Computed values

Within r2SCAN meta-GGA, Ni5Cu2Sb (I4/mmm, #139) is found to have an interband ε2 (3 eV) of 9.8 and an interband ε2 (5 eV) of 7.4.
La5AsS4 (I4/mmm, #139) was studied in r2SCAN+rVV10, where its interband ε2 (3 eV) equals 3.5 and its interband ε2 (5 eV) equals 5.1.
Pd3InBi2 (Cmcm, #63) was studied in r2SCAN meta-GGA, where its interband ε2 (3 eV) equals 9.0 and its interband ε2 (5 eV) equals 5.5.
Within r2SCAN meta-GGA, Ba3Ca4Au4 (Immm) is found to have an interband ε2 (3 eV) of 2.4 and an interband ε2 (5 eV) of 5.6.
Within r2SCAN meta-GGA, Zn11AlSn (C2/m, #12) is found to have an interband ε2 (3 eV) of 7.3 and an interband ε2 (5 eV) of 1.6.
Hf3TaN2 (Cmcm, #63) was studied in r2SCAN meta-GGA, where its interband ε2 (3 eV) equals 15 and its interband ε2 (5 eV) equals 7.1.
Within r2SCAN meta-GGA, RuPd4Al5 (P4/mmm, #123) is found to have an interband ε2 (3 eV) of 5.8 and an interband ε2 (5 eV) of 5.9.
Within r2SCAN meta-GGA, Sc4BCl6 (Pbam) is found to have an interband ε2 (3 eV) of 1.7 and an interband ε2 (5 eV) of 1.3.
Within r2SCAN meta-GGA, NiCuSn2 (P-3m1, #164) is found to have an interband ε2 (0.5 eV) of 59, an interband ε2 (0.75 eV) of 35, an interband ε2 (1 eV) of 28, an interband ε2 (1.25 eV) of 20, an interband ε2 (1.5 eV) of 18 and an interband ε2 (2 eV) of 21.
Sc2Hf3NbN6 (C2/m) was studied in r2SCAN meta-GGA, where its interband ε2 (0.5 eV) equals 52, its interband ε2 (0.75 eV) equals 26, its interband ε2 (1 eV) equals 115, its interband ε2 (1.25 eV) equals 39, its interband ε2 (1.5 eV) equals 17 and its interband ε2 (2 eV) equals 5.5.
Pd7Pt2Ga2 (Imm2, #44) was studied in r2SCAN meta-GGA, where its interband ε2 (3 eV) equals 12 and its interband ε2 (5 eV) equals 5.1.
Within r2SCAN meta-GGA, Mn2GaC MAX phase (P63/mmc) is found to have an interband ε2 (0.5 eV) of 37, an interband ε2 (0.75 eV) of 29, an interband ε2 (1 eV) of 29, an interband ε2 (1.25 eV) of 28, an interband ε2 (1.5 eV) of 28 and an interband ε2 (2 eV) of 27.
Within r2SCAN+rVV10, NiV2S6 (C2/m, #12) is found to have an interband ε2 (0.5 eV) of 15, an interband ε2 (0.75 eV) of 8.6, an interband ε2 (1 eV) of 8.9, an interband ε2 (1.25 eV) of 6.2, an interband ε2 (1.5 eV) of 11 and an interband ε2 (2 eV) of 12.
Within r2SCAN meta-GGA, Am2Ti2O5S2 (I4/mmm, #139) is found to have an interband ε2 (3 eV) of 1.9 and an interband ε2 (5 eV) of 7.8.
SrMnIrSi2 (I-4m2, #119) was studied in r2SCAN meta-GGA, where its interband ε2 (3 eV) equals 11 and its interband ε2 (5 eV) equals 6.3.
La2Pd2Ag3 (C2/m) was studied in r2SCAN meta-GGA, where its interband ε2 (3 eV) equals 11 and its interband ε2 (5 eV) equals 6.9.
Within r2SCAN meta-GGA, Mg2WB6 (P6/mmm, #191) is found to have an interband ε2 (3 eV) of 11 and an interband ε2 (5 eV) of 9.0.
Within r2SCAN meta-GGA, LaIrGa6 (P4/mmm) is found to have an interband ε2 (3 eV) of 16 and an interband ε2 (5 eV) of 9.7.
Y2CuIn (P4/mmm) was studied in r2SCAN meta-GGA, where its interband ε2 (0.5 eV) equals 24, its interband ε2 (0.75 eV) equals 16, its interband ε2 (1 eV) equals 16, its interband ε2 (1.25 eV) equals 21, its interband ε2 (1.5 eV) equals 21 and its interband ε2 (2 eV) equals 17.
Within r2SCAN meta-GGA, Sr2Pd2Al (C2/c) is found to have an interband ε2 (0.5 eV) of 63, an interband ε2 (0.75 eV) of 50, an interband ε2 (1 eV) of 45, an interband ε2 (1.25 eV) of 29, an interband ε2 (1.5 eV) of 21 and an interband ε2 (2 eV) of 12.
GaV2O4 (I41/amd) was studied in r2SCAN+U, where its interband ε2 (3 eV) equals 0.83 and its interband ε2 (5 eV) equals 1.5.
Zr2Pt3Au3 (R32, #155) was studied in r2SCAN meta-GGA, where its interband ε2 (3 eV) equals 18 and its interband ε2 (5 eV) equals 13.
Within r2SCAN+rVV10, La4BiSb2N2 (C2/m, #12) is found to have an interband ε2 (3 eV) of 11 and an interband ε2 (5 eV) of 8.2.
Within r2SCAN+rVV10, LiBiSn2Se4 (P2/m, #10) is found to have an interband ε2 (3 eV) of 17 and an interband ε2 (5 eV) of 6.7.
ZrNiPdAl5 (I4mm) was studied in r2SCAN meta-GGA, where its interband ε2 (3 eV) equals 17 and its interband ε2 (5 eV) equals 11.
Within r2SCAN meta-GGA, Ba2CdAl7 (P-4m2) is found to have an interband ε2 (0.5 eV) of 45, an interband ε2 (0.75 eV) of 41, an interband ε2 (1 eV) of 27, an interband ε2 (1.25 eV) of 19, an interband ε2 (1.5 eV) of 21 and an interband ε2 (2 eV) of 33.
Within r2SCAN meta-GGA, Ti2RuGe2 (P4/mbm, #127) is found to have an interband ε2 (0.5 eV) of 36, an interband ε2 (0.75 eV) of 43, an interband ε2 (1 eV) of 37, an interband ε2 (1.25 eV) of 32, an interband ε2 (1.5 eV) of 28 and an interband ε2 (2 eV) of 21.
ScTiCu4GaAl (P4/mmm, #123) was studied in r2SCAN meta-GGA, where its interband ε2 (3 eV) equals 14 and its interband ε2 (5 eV) equals 13.
NbPtGe (Pnma) was studied in r2SCAN meta-GGA, where its interband ε2 (3 eV) equals 16 and its interband ε2 (5 eV) equals 11.
Ti3NbSn2C2 (P3m1, #156) was studied in r2SCAN meta-GGA, where its interband ε2 (0.5 eV) equals 38, its interband ε2 (0.75 eV) equals 45, its interband ε2 (1 eV) equals 31, its interband ε2 (1.25 eV) equals 20, its interband ε2 (1.5 eV) equals 18 and its interband ε2 (2 eV) equals 15.
Within r2SCAN meta-GGA, YZnIn (P-6m2, #187) is found to have an interband ε2 (0.5 eV) of 36, an interband ε2 (0.75 eV) of 15, an interband ε2 (1 eV) of 13, an interband ε2 (1.25 eV) of 20, an interband ε2 (1.5 eV) of 24 and an interband ε2 (2 eV) of 12.
YPd4Zn8 (I4/mmm, #139) was studied in r2SCAN meta-GGA, where its interband ε2 (3 eV) equals 8.0 and its interband ε2 (5 eV) equals 6.1.